DFT results

When Al2TeSe [R3m] is calculated with PBE+D3(BJ), the effective mass of electrons is 0.37 m0.